Relaxed structures from a DFT study of an ordered monolayer of the thiol C4H10S (R-SH → RS* + H*, R = butyl, H* on a surface anion) on bare β-Ga2O3(010)

They can include metastable forms, forms that only their symmetry keeps from distorting, and reference structures, such as a clean host or a free molecule. Many lattices were held, and may come from another functional. Learned potentials proposed many of the starting structures, and made any amorphous part.

A slab (12 C, 24 Ga, 30 H, 36 O and 3 S atoms), relaxed in rev-vdW-DF2 with the first 20 atoms held:
105
Lattice="2.8843 11.8541 0 -5.7975 0 0 0 0 36" pbc="T T F"
O -4.342 0.069 1.014
O -4.298 3.641 1.036
O -1.664 3.983 1
O -1.263 7.878 1
O 1.372 8.219 1.035
O 1.416 11.791 1.014
Ga -4.383 1.8 1.404
Ga -0.049 4.481 1.366
Ga -2.877 7.38 1.366
Ga 1.456 10.06 1.404
Ga -1.458 0.983 2.488
Ga -2.792 4.064 2.47
Ga -0.135 7.796 2.471
Ga -1.469 10.877 2.488
O 0.099 5.854 2.574
O -3.025 6.006 2.574
O 0.068 2.008 2.723
O -2.979 2.07 2.684
O 0.053 9.79 2.684
O -2.995 9.852 2.723
O -1.495 0.028 4.149
O -4.234 3.874 4.15
O -1.629 4.057 4.107
O -1.292 7.803 4.111
O 1.308 7.986 4.143
O -1.439 11.835 4.148
Ga -0.002 4.91 4.208
Ga -2.921 6.957 4.198
Ga -4.475 1.902 4.259
Ga 1.541 9.959 4.26
Ga -1.48 1.019 5.717
O -3.039 2.064 5.702
Ga -2.798 4.031 5.655
O -2.98 5.932 5.715
O 0.058 5.927 5.73
Ga -0.118 7.829 5.665
O 0.105 9.801 5.7
Ga -1.463 10.828 5.705
O 0.116 1.944 5.784
O -3.059 9.915 5.783
O -1.534 4.047 7.203
O -1.383 7.827 7.203
O 1.32 7.976 7.221
O -1.52 0.023 7.308
Ga -4.464 1.914 7.285
O -4.251 3.894 7.254
Ga 0.045 4.999 7.342
Ga -2.968 6.92 7.282
Ga 1.518 9.938 7.301
O -1.421 11.828 7.292
O -3.113 2.153 8.616
O 0.156 9.658 8.65
Ga -2.649 4.012 8.709
O -3.131 5.883 8.845
Ga -0.318 7.79 8.774
Ga -1.703 1.002 8.885
O 0.031 1.691 8.921
O 0.18 5.985 8.903
O -2.959 10.148 8.903
Ga -1.217 10.857 8.864
H -4.176 5.941 9.04
H -3.027 9.406 9.557
H 0.126 2.34 9.652
S -3.014 0.157 10.618
S -1.527 8.241 10.702
S -1.677 3.703 10.785
H 1.077 9.93 10.908
H -3.968 2.92 11.068
H -0.896 6.037 11.429
H 2.737 11.706 11.533
C 0.791 10.749 11.58
C -3.294 3.551 11.671
H -3.729 4.566 11.724
C -1.114 6.976 11.959
H 0.937 7.595 12.247
H 0.064 10.351 12.302
C 1.978 11.406 12.281
H -2.033 6.813 12.547
H -1.234 0.484 12.778
H -2.735 9.611 12.804
C 0.036 7.408 12.864
H -2.86 1.894 12.98
C -3.162 2.953 13.068
H -0.215 8.371 13.349
C -3.173 10.484 13.32
H -4.171 2.948 13.527
H -1.181 3.667 13.527
H 0.658 5.425 13.465
H -1.349 11.676 13.469
C 0.363 6.375 13.947
C -2.187 3.686 13.984
H -2.474 4.751 14.04
H 1.847 10.093 14.001
C -2.101 11.213 14.13
H -3.412 7.101 14.345
H -0.55 6.151 14.528
H -5.427 0.17 14.734
H -1.576 10.531 14.817
C 1.461 6.856 14.895
H -1.826 2.027 15.353
C -2.132 3.086 15.387
H 1.147 7.769 15.429
H -4.088 6.095 15.651
H -3.119 3.128 15.878
H -1.414 3.62 16.028

A slab (12 C, 24 Ga, 30 H, 36 O and 3 S atoms), relaxed in rev-vdW-DF2 with the first 20 atoms held:
105
Lattice="2.8843 11.8541 0 -5.7975 0 0 0 0 36" pbc="T T F"
O -4.342 0.069 1.014
O -4.298 3.641 1.036
O -1.664 3.983 1
O -1.263 7.878 1
O 1.372 8.219 1.035
O 1.416 11.791 1.014
Ga -4.383 1.8 1.404
Ga -0.049 4.481 1.366
Ga -2.877 7.38 1.366
Ga 1.456 10.06 1.404
Ga -1.458 0.983 2.488
Ga -2.792 4.064 2.47
Ga -0.135 7.796 2.471
Ga -1.469 10.877 2.488
O 0.099 5.854 2.574
O -3.025 6.006 2.574
O 0.068 2.008 2.723
O -2.979 2.07 2.684
O 0.053 9.79 2.684
O -2.995 9.852 2.723
O -4.231 3.873 4.14
O -1.633 4.075 4.1
O -1.307 7.819 4.102
O -1.437 11.815 4.147
O -1.488 0.027 4.169
Ga 0.003 4.899 4.186
Ga -2.927 6.949 4.205
O 1.307 7.991 4.154
Ga -4.473 1.885 4.27
Ga 1.56 9.968 4.266
Ga -2.798 4.022 5.648
Ga -0.135 7.837 5.638
O -3.021 2.057 5.676
O -2.976 5.943 5.734
O 0.071 5.946 5.691
O 0.129 9.784 5.738
Ga -1.445 10.808 5.708
Ga -1.47 0.999 5.769
O 0.118 1.952 5.788
O -3.046 9.899 5.797
O -4.218 3.873 7.19
O -1.512 4.015 7.164
Ga 0.07 4.912 7.221
O -1.382 7.84 7.196
O -1.294 11.848 7.214
Ga -4.425 1.921 7.285
Ga -2.97 6.892 7.331
O 1.318 8.004 7.326
Ga 1.531 9.979 7.31
O -1.473 0.038 7.385
O -3.026 2.206 8.594
Ga -2.569 4.066 8.733
Ga -0.287 7.792 8.704
O 0.137 9.737 8.748
O 0.243 5.928 8.774
O -3.073 5.865 8.864
Ga -1.57 1.166 9.013
O 0.271 1.337 9.028
H 1.292 5.881 8.975
O -2.971 10.123 9.009
Ga -1.71 11.514 8.983
H -2.617 9.355 9.543
H 0.653 9.893 9.569
H 0.786 3.802 10.639
S -0.112 11.761 10.64
S -1.582 3.353 10.715
S -1.404 7.779 10.718
H -0.18 5.28 10.932
C -0.054 4.227 11.216
H -4.916 0.959 11.607
H -3.536 2.084 11.557
H 0.856 7.645 11.601
H 0.293 9.341 11.58
C -3.839 1.06 11.81
C -0.007 8.305 11.804
H -3.459 4.372 12.559
C 0.196 4.102 12.716
H -4.352 5.865 12.815
H -1.389 0.271 12.992
H 0.245 3.037 13.01
C -4.303 4.805 13.125
C -3.493 0.707 13.254
H -1.75 1.966 13.337
H -0.662 4.536 13.266
C -0.401 8.207 13.273
H -0.742 7.179 13.499
H -1.268 8.87 13.465
H -0.902 11.515 13.47
C -2.024 0.933 13.613
H -4.126 1.345 13.902
H 1.113 9.603 13.937
H 1.613 7.911 14.01
C 0.759 8.588 14.199
C -4.026 4.716 14.625
H -3.923 3.666 14.949
H -3.095 5.24 14.895
C -1.73 0.693 15.093
H 0.952 5.163 15.213
H -0.664 0.851 15.321
H 0.896 11.519 15.395
H -2.312 1.382 15.727
C 0.374 8.535 15.676
H -0.451 9.234 15.897
H 0.036 7.525 15.96
H 1.222 8.799 16.327

A slab (12 C, 24 Ga, 30 H, 36 O and 3 S atoms), relaxed in rev-vdW-DF2 with the first 20 atoms held:
105
Lattice="2.8843 11.8541 0 -5.7975 0 0 0 0 36" pbc="T T F"
O -4.342 0.069 1.014
O -4.298 3.641 1.036
O -1.664 3.983 1
O -1.263 7.878 1
O 1.372 8.219 1.035
O 1.416 11.791 1.014
Ga -4.383 1.8 1.404
Ga -0.049 4.481 1.366
Ga -2.877 7.38 1.366
Ga 1.456 10.06 1.404
Ga -1.458 0.983 2.488
Ga -2.792 4.064 2.47
Ga -0.135 7.796 2.471
Ga -1.469 10.877 2.488
O 0.099 5.854 2.574
O -3.025 6.006 2.574
O 0.068 2.008 2.723
O -2.979 2.07 2.684
O 0.053 9.79 2.684
O -2.995 9.852 2.723
O -4.307 0.006 4.096
O -1.644 4.057 4.12
O -1.289 7.799 4.104
O 1.296 7.975 4.149
O -1.497 0.04 4.156
O -4.259 3.881 4.213
Ga -0.026 4.937 4.235
Ga -2.924 6.962 4.189
Ga 1.515 9.968 4.244
Ga -4.488 1.919 4.286
Ga -1.507 10.83 5.592
O -3.054 2.027 5.749
Ga -2.802 4.019 5.69
O -2.955 5.951 5.719
Ga -0.121 7.833 5.679
O 0.103 9.814 5.688
O -3.108 9.921 5.746
Ga -1.486 0.985 5.767
O 0.158 1.831 5.837
O 0.011 5.93 5.785
O -1.443 8.216 7.089
O -1.564 3.975 7.2
Ga -2.827 7.024 7.208
O 1.335 7.933 7.249
Ga 1.451 9.926 7.311
O -1.447 11.561 7.302
Ga -4.456 1.727 7.371
O -4.244 3.896 7.371
Ga 0.006 4.966 7.412
O 1.348 11.825 7.35
Ga -1.406 9.859 8.159
O -0.066 1.889 8.74
O -3.131 1.983 8.707
Ga -2.747 3.916 8.688
O -2.915 6.043 8.783
O -0.276 6.097 8.817
O 0.193 9.546 8.897
O -3.074 9.655 8.852
Ga -1.665 0.898 8.992
H -1.984 6.161 9.165
Ga 0.697 7.628 9.16
H 0.179 2.421 9.524
H 2.386 10.179 9.652
S -1.814 3.956 10.764
H -4.964 0.483 10.878
S 1.402 11.568 10.882
S 1.522 7.606 11.238
H -4.154 3.792 11.427
H -0.546 8.911 11.354
C 0.038 0.449 11.64
H -3.316 2.209 11.578
C -3.224 3.293 11.754
H -0.182 1.481 11.96
C 0.117 8.452 12.103
H -0.99 6.626 12.453
H -2.352 10.38 12.48
H 0.556 9.285 12.679
C -2.451 11.429 12.819
C -0.653 7.511 13.024
H -1.437 11.748 13.131
C -2.979 3.595 13.228
H -2.865 4.686 13.354
H -1.571 8.034 13.36
H -2.021 3.136 13.544
H 1.381 11.2 13.697
H 0.734 3.547 13.8
H 1.066 6.55 13.917
H -4.224 2 13.996
C 2.397 11.497 14.016
C -4.11 3.091 14.128
C 0.153 7.079 14.25
H -0.569 0.693 14.355
H -0.936 5.246 14.706
H 0.497 7.983 14.789
H -2.891 9.551 14.859
C -0.65 6.189 15.198
C -2.943 10.608 15.171
H -1.579 6.69 15.518
H -1.939 10.901 15.521
C -3.864 3.405 15.604
H -3.759 4.49 15.764
H -2.936 2.926 15.959
H 2.168 10.67 16.03
H -0.078 5.934 16.104
H -4.691 3.049 16.237

A slab (8 C, 24 Ga, 20 H, 36 O and 2 S atoms), relaxed in rev-vdW-DF2 with the first 20 atoms held:
90
Lattice="2.8843 11.8541 0 -5.7975 0 0 0 0 36" pbc="T T F"
O -4.342 0.069 1.014
O -4.298 3.641 1.036
O -1.664 3.983 1
O -1.263 7.878 1
O 1.372 8.219 1.035
O 1.416 11.791 1.014
Ga -4.383 1.8 1.404
Ga -0.049 4.481 1.366
Ga -2.877 7.38 1.366
Ga 1.456 10.06 1.404
Ga -1.458 0.983 2.488
Ga -2.792 4.064 2.47
Ga -0.135 7.796 2.471
Ga -1.469 10.877 2.488
O 0.099 5.854 2.574
O -3.025 6.006 2.574
O 0.068 2.008 2.723
O -2.979 2.07 2.684
O 0.053 9.79 2.684
O -2.995 9.852 2.723
O -1.489 0.013 4.148
O -4.234 3.883 4.119
O -1.61 4.078 4.067
O -1.305 7.796 4.115
Ga 0.011 4.924 4.193
Ga -2.932 6.943 4.219
O 1.307 7.988 4.178
O -1.438 11.814 4.16
Ga -4.481 1.878 4.289
Ga 1.564 9.959 4.282
Ga -2.808 4.004 5.55
Ga -1.499 1.032 5.704
O -3.036 2.073 5.658
O 0.08 5.944 5.716
Ga -0.151 7.842 5.663
O 0.114 9.784 5.733
Ga -1.444 10.849 5.744
O 0.105 1.94 5.784
O -2.976 5.926 5.752
O -3.038 9.905 5.827
O -1.555 3.992 7.091
O -4.308 3.851 7.152
O -4.294 0.029 7.312
O -1.528 0.056 7.304
Ga -0.011 4.94 7.261
O -1.323 7.748 7.265
Ga -2.933 6.865 7.376
O 1.37 7.964 7.387
Ga 1.554 9.984 7.351
Ga -4.672 1.91 7.464
Ga -2.852 4.037 8.424
O 0.15 9.753 8.619
O -3.062 2.27 8.777
Ga -0.161 7.859 8.765
Ga -1.594 1.109 8.871
O -3.059 5.778 8.908
O 0.148 5.868 8.874
Ga -1.206 10.957 8.908
O 0.015 1.901 8.982
O -2.902 10.152 8.952
H 1.14 5.804 9.113
H -2.959 9.461 9.65
S 0.119 11.795 10.612
H -1.899 6.038 10.679
H -4.303 1.794 10.833
S -0.792 8.168 10.918
C -3.594 1.318 11.526
C -1.503 6.591 11.539
H -0.24 0.175 11.685
H -2.8 2.039 11.781
H -0.692 6.003 11.999
H -3.834 5.155 12.075
H -3.345 7.573 12.1
H -2.046 10.698 12.05
C -2.614 6.872 12.546
C -2.497 11.615 12.472
C -4.282 0.777 12.778
C -3.347 5.595 12.967
H -4.72 1.649 13.303
H -2.615 4.845 13.323
H -2.199 7.378 13.439
H 1.684 10.507 13.426
H -3.539 0.337 13.468
H 0.697 6.636 13.736
C 2.463 11.238 13.693
H -0.919 0.269 14.125
C 1.407 5.856 14.054
H 0.83 4.949 14.294
H -2.708 10.791 14.482
H -3.911 6.205 14.983

A slab (8 C, 24 Ga, 20 H, 36 O and 2 S atoms), relaxed in rev-vdW-DF2 with the first 20 atoms held:
90
Lattice="2.8843 11.8541 0 -5.7975 0 0 0 0 36" pbc="T T F"
O -4.342 0.069 1.014
O -4.298 3.641 1.036
O -1.664 3.983 1
O -1.263 7.878 1
O 1.372 8.219 1.035
O 1.416 11.791 1.014
Ga -4.383 1.8 1.404
Ga -0.049 4.481 1.366
Ga -2.877 7.38 1.366
Ga 1.456 10.06 1.404
Ga -1.458 0.983 2.488
Ga -2.792 4.064 2.47
Ga -0.135 7.796 2.471
Ga -1.469 10.877 2.488
O 0.099 5.854 2.574
O -3.025 6.006 2.574
O 0.068 2.008 2.723
O -2.979 2.07 2.684
O 0.053 9.79 2.684
O -2.995 9.852 2.723
O -1.491 0.014 4.148
O -4.232 3.882 4.12
O -1.608 4.078 4.067
O -1.305 7.794 4.112
Ga 0.014 4.923 4.193
Ga -2.932 6.941 4.22
O 1.308 7.987 4.178
O -1.44 11.816 4.159
Ga -4.483 1.88 4.29
Ga 1.562 9.96 4.282
Ga -2.803 4.005 5.551
Ga -1.5 1.032 5.705
O -3.037 2.077 5.662
O 0.081 5.942 5.717
Ga -0.149 7.841 5.659
O 0.112 9.783 5.73
Ga -1.447 10.846 5.74
O 0.101 1.946 5.784
O -2.981 5.924 5.754
O -3.041 9.905 5.826
O -1.554 3.997 7.098
O -4.312 3.853 7.164
O -1.328 7.741 7.249
O -4.291 0.037 7.3
O -1.528 0.053 7.303
Ga -0.011 4.948 7.268
Ga -2.937 6.863 7.381
O 1.366 7.963 7.389
Ga 1.549 9.98 7.354
Ga -4.675 1.915 7.464
Ga -2.852 4.035 8.431
O 0.129 9.751 8.61
O -3.056 2.268 8.786
Ga -0.185 7.863 8.759
Ga -1.591 1.103 8.872
O -3.052 5.776 8.915
O 0.162 5.883 8.881
O -2.91 10.152 8.946
Ga -1.22 10.97 8.896
O 0.024 1.885 8.992
H 1.16 5.82 9.109
H -2.916 9.422 9.61
S 0.135 11.765 10.597
H -1.704 5.868 10.75
S -1.011 8.178 10.847
H -4.23 1.802 10.896
C -3.532 1.276 11.563
C -1.425 6.545 11.568
H -0.265 0.333 11.744
H -2.712 1.958 11.842
H 0.619 5.885 11.794
H -2.173 10.746 11.948
H -0.742 3.874 12.233
H -2.325 6.712 12.185
C -0.29 5.984 12.415
C -2.527 11.657 12.463
C -4.222 0.702 12.798
C -0.642 4.629 13.037
H -0.043 6.705 13.217
H -3.495 0.153 13.424
H -4.57 1.558 13.402
H 1.627 10.586 13.414
H -1.632 4.696 13.527
H -4.405 4.06 13.588
C 2.461 11.247 13.692
C 0.4 4.173 14.057
H -0.843 0.275 14.206
H -2.708 10.708 14.42
H 0.129 3.21 14.517
H 0.5 4.912 14.869

A slab (8 C, 24 Ga, 20 H, 36 O and 2 S atoms), relaxed in rev-vdW-DF2 with the first 20 atoms held:
90
Lattice="2.8843 11.8541 0 -5.7975 0 0 0 0 36" pbc="T T F"
O -4.342 0.069 1.014
O -4.298 3.641 1.036
O -1.664 3.983 1
O -1.263 7.878 1
O 1.372 8.219 1.035
O 1.416 11.791 1.014
Ga -4.383 1.8 1.404
Ga -0.049 4.481 1.366
Ga -2.877 7.38 1.366
Ga 1.456 10.06 1.404
Ga -1.458 0.983 2.488
Ga -2.792 4.064 2.47
Ga -0.135 7.796 2.471
Ga -1.469 10.877 2.488
O 0.099 5.854 2.574
O -3.025 6.006 2.574
O 0.068 2.008 2.723
O -2.979 2.07 2.684
O 0.053 9.79 2.684
O -2.995 9.852 2.723
O -1.492 0.015 4.149
O -4.236 3.876 4.122
O -1.61 4.07 4.066
O -1.301 7.802 4.112
Ga 0.01 4.921 4.191
Ga -2.928 6.949 4.213
O 1.31 7.993 4.175
O -1.439 11.814 4.16
Ga -4.482 1.876 4.291
Ga 1.562 9.963 4.285
Ga -2.807 3.999 5.552
Ga -1.497 1.02 5.714
O -3.035 2.066 5.668
O -2.985 5.92 5.736
O 0.068 5.945 5.709
Ga -0.14 7.848 5.661
O 0.111 9.793 5.742
Ga -1.449 10.851 5.745
O 0.11 1.926 5.793
O -3.045 9.917 5.829
O -1.552 3.999 7.094
O -4.3 3.856 7.151
O -1.368 7.779 7.225
O -4.275 0.019 7.321
O -1.532 0.043 7.318
Ga -0.004 4.94 7.253
Ga -2.965 6.869 7.348
O 1.336 7.967 7.344
Ga 1.553 9.968 7.367
Ga -4.65 1.907 7.464
Ga -2.846 4.057 8.431
O 0.173 9.712 8.693
O -3.048 2.285 8.774
O 0.18 5.91 8.838
Ga -0.267 7.851 8.751
Ga -1.582 1.123 8.866
O -3.053 5.803 8.899
Ga -1.196 10.937 8.913
O 0.029 1.908 8.977
O -2.904 10.16 8.956
H 1.182 5.849 9.067
H -2.898 9.449 9.645
S 0.113 11.832 10.608
S -1.428 7.882 10.74
H -4.345 1.805 10.804
H -0.827 5.154 11.25
H 1.439 6.909 11.334
C -3.616 1.36 11.498
H 0.798 4.471 11.468
H 0.466 9.227 11.492
H -2.833 2.102 11.725
H -0.281 0.234 11.759
C -0.077 8.36 11.901
C -0.093 4.841 12.007
H -2.062 10.761 12.026
C 0.893 7.227 12.242
C -2.493 11.663 12.5
H -0.512 3.994 12.577
C -4.273 0.83 12.771
H -0.595 8.7 12.816
C 0.274 5.999 12.941
H 1.665 7.672 12.899
H -4.702 1.704 13.298
H -3.512 0.398 13.447
H -0.625 6.32 13.501
H 1.757 10.513 13.52
H 0.986 5.628 13.698
C 2.541 11.25 13.756
H -0.828 0.265 14.232
H -2.582 10.797 14.502

A slab (4 C, 24 Ga, 10 H, 36 O and 1 S atoms), relaxed in rev-vdW-DF2 with the first 20 atoms held:
75
Lattice="2.8843 11.8541 0 -5.7975 0 0 0 0 36" pbc="T T F"
O -4.342 0.069 1.014
O -4.298 3.641 1.036
O -1.664 3.983 1
O -1.263 7.878 1
O 1.372 8.219 1.035
O 1.416 11.791 1.014
Ga -4.383 1.8 1.404
Ga -0.049 4.481 1.366
Ga -2.877 7.38 1.366
Ga 1.456 10.06 1.404
Ga -1.458 0.983 2.488
Ga -2.792 4.064 2.47
Ga -0.135 7.796 2.471
Ga -1.469 10.877 2.488
O 0.099 5.854 2.574
O -3.025 6.006 2.574
O 0.068 2.008 2.723
O -2.979 2.07 2.684
O 0.053 9.79 2.684
O -2.995 9.852 2.723
O -1.476 0.013 4.146
O -4.221 3.889 4.13
O -1.61 4.079 4.074
O -1.299 7.793 4.119
Ga -4.479 1.88 4.229
Ga 0.015 4.937 4.209
Ga -2.932 6.951 4.233
O 1.296 7.977 4.172
O -1.412 11.814 4.162
Ga 1.56 9.948 4.261
Ga -2.789 4.061 5.573
Ga -1.461 1.002 5.723
O -3.035 2.046 5.651
O 0.102 1.971 5.732
Ga -0.17 7.828 5.693
O -2.967 9.863 5.725
O 0.046 5.922 5.751
O -2.958 5.977 5.799
O 0.156 9.77 5.771
Ga -1.389 10.838 5.757
Ga -4.355 1.914 7.142
O -4.303 3.847 7.127
O -1.588 3.855 7.102
O 1.186 11.816 7.25
O -4.451 0.046 7.291
Ga -0.067 4.883 7.312
O -1.299 7.869 7.323
Ga 1.754 9.937 7.279
O 1.344 8.005 7.393
Ga -2.89 6.9 7.468
Ga -2.894 4.058 8.478
Ga -0.023 7.507 8.743
O -3.19 2.216 8.754
O 0.046 5.706 8.89
O -2.887 5.795 8.928
O -3.181 9.983 8.909
Ga -1.997 0.777 8.971
Ga -2.184 11.494 9.078
O -0.29 1.125 9.483
O -0.428 11.53 9.852
H -0.155 10.594 10.142
H -2.358 8.249 10.605
S 0.056 8.634 10.659
H -1.166 5.982 10.974
H -3.632 6.308 11.384
C -1.571 8.065 11.354
H -2.573 4.029 11.648
C -1.539 6.608 11.803
C -2.929 6.107 12.209
H -1.758 8.748 12.199
C -2.93 4.61 12.519
H -0.824 6.492 12.638
H -3.939 4.247 12.768
H -3.297 6.673 13.085
H -2.263 4.368 13.362

A slab (4 C, 24 Ga, 10 H, 36 O and 1 S atoms), relaxed in rev-vdW-DF2 with the first 20 atoms held:
75
Lattice="2.8843 11.8541 0 -5.7975 0 0 0 0 36" pbc="T T F"
O -4.342 0.069 1.014
O -4.298 3.641 1.036
O -1.664 3.983 1
O -1.263 7.878 1
O 1.372 8.219 1.035
O 1.416 11.791 1.014
Ga -4.383 1.8 1.404
Ga -0.049 4.481 1.366
Ga -2.877 7.38 1.366
Ga 1.456 10.06 1.404
Ga -1.458 0.983 2.488
Ga -2.792 4.064 2.47
Ga -0.135 7.796 2.471
Ga -1.469 10.877 2.488
O 0.099 5.854 2.574
O -3.025 6.006 2.574
O 0.068 2.008 2.723
O -2.979 2.07 2.684
O 0.053 9.79 2.684
O -2.995 9.852 2.723
O -4.224 3.865 4.149
O -1.593 4.044 4.069
O -1.316 7.797 4.073
O 1.314 7.989 4.146
O -1.428 11.835 4.149
O -1.498 0.04 4.155
Ga 0.02 4.927 4.216
Ga -2.934 6.936 4.221
Ga -4.492 1.884 4.267
Ga 1.562 9.978 4.299
Ga -2.765 4.01 5.569
Ga -0.134 7.863 5.578
Ga -1.49 0.994 5.742
O -3.052 2.054 5.738
O -2.971 5.907 5.743
O 0.051 5.941 5.739
O 0.123 9.804 5.697
Ga -1.417 10.851 5.727
O 0.116 1.899 5.798
O -3.045 9.995 5.82
O -1.555 3.941 7.128
O -1.368 7.889 7.111
O -4.351 3.864 7.217
O 1.426 7.984 7.193
Ga -4.49 1.897 7.321
O -1.342 11.85 7.343
O -1.526 0.044 7.365
Ga -0.045 5 7.366
Ga -2.886 6.862 7.375
Ga 1.721 9.952 7.489
Ga -0.036 7.735 8.444
Ga -2.885 4.125 8.456
O -3.106 2.302 8.835
O 0.149 9.55 8.766
Ga -1.74 1.015 8.924
O -0.042 1.848 8.928
O -2.917 5.859 8.913
O -0.001 5.993 8.903
Ga -1.299 10.706 8.854
O -2.952 10.032 8.997
H 0.441 2.05 9.753
S -3.005 0.061 10.63
H 1.3 9.956 10.745
H -1.737 9.347 11.021
H -0.514 8.067 11.155
C 0.796 10.567 11.506
C -1.093 8.809 11.739
H 1.557 11.105 12.093
H -2.691 7.4 12.183
C -0.123 9.769 12.431
C -2 8.068 12.72
H 0.534 9.187 13.105
H -0.688 10.462 13.082
H -2.6 8.778 13.314
H -1.415 7.456 13.426

A slab (4 C, 24 Ga, 10 H, 36 O and 1 S atoms), relaxed in rev-vdW-DF2 with the first 20 atoms held:
75
Lattice="2.8843 11.8541 0 -5.7975 0 0 0 0 36" pbc="T T F"
O -4.342 0.069 1.014
O -4.298 3.641 1.036
O -1.664 3.983 1
O -1.263 7.878 1
O 1.372 8.219 1.035
O 1.416 11.791 1.014
Ga -4.383 1.8 1.404
Ga -0.049 4.481 1.366
Ga -2.877 7.38 1.366
Ga 1.456 10.06 1.404
Ga -1.458 0.983 2.488
Ga -2.792 4.064 2.47
Ga -0.135 7.796 2.471
Ga -1.469 10.877 2.488
O 0.099 5.854 2.574
O -3.025 6.006 2.574
O 0.068 2.008 2.723
O -2.979 2.07 2.684
O 0.053 9.79 2.684
O -2.995 9.852 2.723
O -4.223 3.866 4.15
O -1.591 4.044 4.068
O -1.318 7.798 4.071
O 1.313 7.989 4.146
O -1.429 11.834 4.148
O -1.497 0.039 4.155
Ga 0.021 4.928 4.216
Ga -2.935 6.935 4.221
Ga -4.492 1.883 4.267
Ga 1.563 9.978 4.301
Ga -2.763 4.01 5.568
Ga -0.136 7.865 5.575
Ga -1.488 0.992 5.743
O -3.05 2.053 5.737
O -2.968 5.907 5.743
O 0.054 5.944 5.739
O 0.122 9.804 5.696
Ga -1.417 10.851 5.727
O 0.118 1.897 5.798
O -3.045 9.997 5.826
O -1.551 3.939 7.125
O -1.364 7.892 7.111
O -4.347 3.864 7.214
O 1.433 7.989 7.196
Ga -4.486 1.898 7.319
O -1.343 11.849 7.343
O -1.523 0.042 7.368
Ga -0.042 5 7.364
Ga -2.881 6.863 7.374
Ga 1.728 9.952 7.502
Ga -0.029 7.734 8.441
Ga -2.881 4.127 8.452
O -3.1 2.303 8.829
O 0.149 9.551 8.773
Ga -1.732 1.019 8.923
O -0.035 1.855 8.927
O -2.911 5.859 8.91
O 0.006 5.993 8.9
Ga -1.299 10.713 8.858
O -2.948 10.034 9.017
H 0.452 2.041 9.753
S -3.021 0.086 10.622
H 1.447 10.122 10.782
H -0.789 9.023 11.083
C 0.704 10.534 11.481
C -0.293 9.482 11.957
H 1.217 11.005 12.337
H -2.837 8.455 12.425
H 0.291 8.671 12.432
H -1.926 10.808 12.467
C -1.364 9.977 12.93
C -2.333 8.861 13.318
H -1.802 8.026 13.804
H -0.88 10.395 13.832
H -3.105 9.218 14.016
